| Formula | Symmetry | Functional | Formation energy [eV/atom] |
|---|---|---|---|
| Cu2AlGaI8 | C2 | BEEF-vdW | -0.7 |
| NbWSi2C4 | P3m1 | BLYP | 0.0 |